{"formula": "single Co adatom on the Co_0.75Ag_0.25 surface alloy on Co(0001) (alloyed in the top layer only)", "xc": "RPBE", "remark": "not checked against measurements; the added element's arrangement is assumed", "ΔE_hop, easy direction [eV]": 0.926, "E_a for exchange with a surface atom [eV]": 1.243}
{"formula": "hydrogen interstitial close to the amorphous Al₂O₃/amorphous InGaZnO₄ interface", "case": "4.5 Å into the amorphous InGaZnO4 from interface 1, bonded to 1 O at charge +1, bonded to 1 Ga at charge -1", "xc": "HISS", "remark": "one site in one model; the H stays a proton, with its electrons on the stack's own atoms; its depth differs with its charge; the same calculation in HSE06 missed its lab check", "Hubbard U of the defect level, U_eff, with q = 0 as the middle charge state [eV]": -2.35}